Calculated properties

TaS2, N(S) in a sheet, 4.17% N by r²SCAN → work function Φ 5.3 eV
monoclinic CoCuAl [P21/m, #11], (100) surface, 15.4 Å film by HSE03 → work function Φ 4.5 eV